Within CCSD(T)//PBE0-D3(BJ), the gas-phase reaction Al(NEtMe)3 → Al(NHMe)(NEtMe)2 + C2H4 (remark: not checked against measurements) is found to have a heat of reaction at 298 K (ΔH, negative if exothermic) of 72.8 kJ mol⁻¹.
the gas-phase insertion InCl3 + SiF2 → In(SiClF2)Cl2 was studied in PBE0-D3(BJ)//ωB97X-D3(BJ), where its heat of reaction ΔH at 298 K equals -170.2 kJ mol⁻¹.
the protonolysis reaction TiI4(g) + HCOOH(g) → Ti(HCOO)I3(g) + HI(g) was studied in CCSD(T)//ωB97X-D3(BJ) (remark: the same calculation in ωB97M-V missed its lab check on transition metals' reaction enthalpies), where its heat of reaction ΔH at 298 K equals 17.5 kJ mol⁻¹.
Within ωB97M-V//ωB97X-D3(BJ), the gas-phase abstraction Ir(acac)(CO)2 + H → Ir(CH3C(O)CHC(CH2)O)(CO)2 + H2 (acac: acetylacetonate) (remark: this method missed its lab check on transition metals' reaction enthalpies) is found to have a heat of reaction ΔH at 298 K of -36.2 kJ mol⁻¹, a Gibbs free energy of reaction at 100 °C and 1 bar of -43.2 kJ mol⁻¹, a Gibbs free energy of reaction at 200 °C and 1 bar of -45.6 kJ mol⁻¹, a Gibbs free energy of reaction at 300 °C and 1 bar of -48.2 kJ mol⁻¹ and a Gibbs free energy of reaction at 400 °C and 1 bar of -50.8 kJ mol⁻¹.
Within ωB97M(2)//PBE0-D3(BJ), the gas-phase reaction AsMe3 + H2O → AsMe2(OH) + CH4 (remark: not checked against measurements) is found to have a heat of reaction at 298 K (ΔH, negative if exothermic) of -27.3 kJ mol⁻¹.
the gas-phase reaction ZrCl3(NMe2) → ZrHCl3 + MeN=CH2 was studied in ωB97M-V//PBE0-D3(BJ) (remark: not checked against measurements), where its heat of reaction at 298 K (ΔH, negative if exothermic) equals 229.8 kJ mol⁻¹, its reaction free energy at 298 K and 1 bar equals 182 kJ mol⁻¹, its reaction free energy at 500 K and 1 bar equals 147 kJ mol⁻¹ and its reaction free energy at 700 K and 1 bar equals 113 kJ mol⁻¹.
the gas-phase reaction cyclo[CH(SiI3)CHCHCHCH] → cyclo[C(SiI2)CHCHCHCH] + HI was studied in r²SCAN+rVV10//PBE0-D3(BJ) (remark: not checked against measurements), where its ΔH$_{rxn}$ at 298 K equals 251.8 kJ mol⁻¹.
Within ωB97M-V//PBE0-D3(BJ), the gas-phase reaction InH2(OEt) → InH + EtOH (remark: not checked against measurements) is found to have a heat of reaction at 298 K (ΔH, negative if exothermic) of 42.9 kJ mol⁻¹, a reaction free energy at 298 K and 1 bar of 5 kJ mol⁻¹, a reaction free energy at 500 K and 1 bar of -21 kJ mol⁻¹ and a reaction free energy at 700 K and 1 bar of -46 kJ mol⁻¹.
Within optB88-vdW//PBE0-D3(BJ), the gas-phase reaction N2O → N2 + O (remark: not checked against measurements) is found to have a ΔH$_{rxn}$ at 298 K of 240.3 kJ mol⁻¹.
Within PBE0-D3(BJ), the gas-phase reaction PF3 + NH3 → PF2(NH2) + HF (remark: not checked against measurements) is found to have a heat of reaction at 298 K (ΔH, negative if exothermic) of 42.1 kJ mol⁻¹ and a molar reaction entropy Δ_rS_m at 298 K and 1 bar of 8 J/(mol K).
the gas-phase reaction CH2CHOH → CH2CHO + H was studied in r²SCAN+rVV10//PBE0-D3(BJ) (remark: not checked against measurements), where its ΔH$_{rxn}$ at 298 K equals 333.5 kJ mol⁻¹.
the gas-phase reaction SiI3N(C(CH3)(NCH(CH3)2))(CH(CH3)2) → SiI2N(C(CH3)(NCH(CH3)2))(CH(CH3)2) + I was studied in ωB97M-V//PBE0-D3(BJ), where its ΔH$_{rxn}$ at 298 K equals 239.8 kJ mol⁻¹.
the gas-phase ligand exchange NbI5 + AlH3 → NbHI4 + AlH2I was studied in PW6B95-D3(BJ)//ωB97X-D3(BJ) (remark: not checked against measurements), where its heat of reaction ΔH at 298 K equals -59.3 kJ mol⁻¹.
the gas-phase reaction Ga(acac)3 + HF → GaF(acac)2 + Hacac (acac: acetylacetonato) was studied in ωB97M-V//PBE0-D3(BJ) (remark: not checked against measurements), where its heat of reaction at 298 K (ΔH, negative if exothermic) equals 20.9 kJ mol⁻¹, its reaction free energy at 298 K and 1 bar equals 1 kJ mol⁻¹, its reaction free energy at 500 K and 1 bar equals -14 kJ mol⁻¹ and its reaction free energy at 700 K and 1 bar equals -27 kJ mol⁻¹.
Within PBE0-D3(BJ), the gas-phase reaction Bi(tBu)3 → BiH(tBu)2 + Me2C=CH2 (remark: not checked against measurements) is found to have a heat of reaction at 298 K (ΔH, negative if exothermic) of 79.7 kJ mol⁻¹ and a molar reaction entropy Δ_rS_m at 298 K and 1 bar of 200 J/(mol K).
the gas-phase reaction SiBr3CH3 → SiBr2CH2 + HBr was studied in optB88-vdW//PBE0-D3(BJ), where its ΔH$_{rxn}$ at 298 K equals 310.8 kJ mol⁻¹.
Within PBE0-D3(BJ), the gas-phase reaction SiHMe(OEt)2 + H2O → SiMe(OH)(OEt)2 + H2 is found to have a heat of reaction at 298 K (ΔH, negative if exothermic) of -100.7 kJ mol⁻¹ and a molar reaction entropy Δ_rS_m at 298 K and 1 bar of -24 J/(mol K).
Within PW6B95-D3(BJ)//ωB97X-D3(BJ), the ligand redistribution BCl$_3$(g) + AlH(CH$_3$)$_2$(g) → BHCl$_2$(g) + Al(CH$_3$)$_2$Cl(g) (remark: not checked against measurements) is found to have a heat of reaction ΔH at 298 K of -99.3 kJ mol⁻¹.
Within ωB97M-V//ωB97X-D3(BJ), the gas-phase reaction MoOCl4 + C6H5OH → MoO(OC6H5)Cl3 + HCl (second reactant: a molecular model of a phenolic hydroxyl; surface modeled: an oxidised carbon mask, or a resist) (remark: not checked against measurements) is found to have a heat of reaction ΔH at 298 K of -34.9 kJ mol⁻¹, a Gibbs free energy of reaction at 100 °C and 1 bar of -22.8 kJ mol⁻¹, a Gibbs free energy of reaction at 200 °C and 1 bar of -18.7 kJ mol⁻¹, a Gibbs free energy of reaction at 300 °C and 1 bar of -14.5 kJ mol⁻¹ and a Gibbs free energy of reaction at 400 °C and 1 bar of -10.3 kJ mol⁻¹.
Within ωB97M-V//ωB97X-D3(BJ), the gas-phase ligand exchange CuCl + AlH3 → CuH + AlH2Cl (remark: not checked against measurements) is found to have a heat of reaction ΔH at 298 K of -42.8 kJ mol⁻¹, a Gibbs free energy of reaction at 100 °C and 1 bar of -44.5 kJ mol⁻¹, a Gibbs free energy of reaction at 200 °C and 1 bar of -45.1 kJ mol⁻¹, a Gibbs free energy of reaction at 300 °C and 1 bar of -45.6 kJ mol⁻¹ and a Gibbs free energy of reaction at 400 °C and 1 bar of -46.2 kJ mol⁻¹.
the gas-phase reaction TeH(tBu) → TeH2 + Me2C=CH2 was studied in r²SCAN-D4//PBE0-D3(BJ) (remark: not checked against measurements), where its heat of reaction at 298 K (ΔH, negative if exothermic) equals 79.0 kJ mol⁻¹.
the gas-phase ligand exchange Ru(acac)2(CO)2 + SiH2Cl2 → Ru(acac)Cl(CO)2 + SiH2ClOC(CH3)(CHC(CH3)(O)) (acac: acetylacetonate) was studied in PBE0-D3(BJ)//ωB97X-D3(BJ) (remark: not checked against measurements), where its heat of reaction ΔH at 298 K equals 72.4 kJ mol⁻¹.
the gas-phase reaction Rh(CH2CHCH2)(CO)2 → Rh(CH2CHCH2)(CO) + CO was studied in PBE0-D3(BJ) (remark: not checked against measurements), where its ΔH$_{rxn}$ at 298 K equals 199.0 kJ mol⁻¹ and its ΔrS at 298 K, 1 bar equals 156 J/(mol K).
the gas-phase reaction AlH2(hmds) → AlH + SiMe3(NHSiMe3) (hmds: bis(trimethylsilyl)amido) was studied in ωB97M-V//PBE0-D3(BJ) (remark: not checked against measurements), where its heat of reaction at 298 K (ΔH, negative if exothermic) equals 209.4 kJ mol⁻¹, its reaction free energy at 298 K and 1 bar equals 164 kJ mol⁻¹, its reaction free energy at 500 K and 1 bar equals 132 kJ mol⁻¹ and its reaction free energy at 700 K and 1 bar equals 102 kJ mol⁻¹.
the gas-phase reaction TiCp2Me2 + H2O → TiCpMe2(OH) + CpH was studied in PBE0-D3(BJ) (remark: not checked against measurements), where its heat of reaction at 298 K (ΔH, negative if exothermic) equals 10.1 kJ mol⁻¹ and its molar reaction entropy Δ_rS_m at 298 K and 1 bar equals 57 J/(mol K).
the gas-phase silylation Zn(CH3)2 + Si2H6 → Zn(SiH3)(CH3) + SiH3CH3 was studied in r²SCAN-D4//ωB97X-D3(BJ) (remark: not checked against measurements), where its heat of reaction ΔH at 298 K equals -31.7 kJ mol⁻¹.
the gas-phase reaction WO2Br2 + NH3 → WO2Br(NH2) + HBr was studied in ωB97M-V//PBE0-D3(BJ) (remark: not checked against measurements), where its heat of reaction at 298 K (ΔH, negative if exothermic) equals 29.6 kJ mol⁻¹, its reaction free energy at 298 K and 1 bar equals 29 kJ mol⁻¹, its reaction free energy at 500 K and 1 bar equals 28 kJ mol⁻¹ and its reaction free energy at 700 K and 1 bar equals 26 kJ mol⁻¹.
the gas-phase abstraction Ir(MeCp)(chd) + H → Ir(cyclo[C(CH2)CHCHCHCH])(chd) + H2 (chd: 1,3-cyclohexadiene) was studied in PBE0-D3(BJ)//ωB97X-D3(BJ) (remark: the same calculation in ωB97M-V missed its lab check on transition metals' reaction enthalpies), where its heat of reaction ΔH at 298 K equals -43.5 kJ mol⁻¹.
Within ωB97M(2)//PBE0-D3(BJ), the gas-phase reaction WOI2 → WI2 + O (remark: not checked against measurements) is found to have a ΔH$_{rxn}$ at 298 K of 755.1 kJ mol⁻¹.
Within CCSD(T)//PBE0-D3(BJ), the gas-phase reaction SnMe3(NHEt) → SnHMe3 + HN=CHMe (remark: not checked against measurements) is found to have a heat of reaction at 298 K (ΔH, negative if exothermic) of 86.5 kJ mol⁻¹.
the ligand redistribution TiBr$_4$(g) + AlI$_3$(g) → TiBr$_3$I(g) + AlBrI$_2$(g) was studied in CCSD(T)//ωB97X-D3(BJ) (remark: not checked against measurements), where its heat of reaction ΔH at 298 K equals -2.0 kJ mol⁻¹.
Within CCSD(T)//PBE0-D3(BJ), the gas-phase reaction SeHI → Se + HI (remark: not checked against measurements; spin-orbit coupling is treated only roughly) is found to have a heat of reaction at 298 K (ΔH, negative if exothermic) of 181.9 kJ mol⁻¹.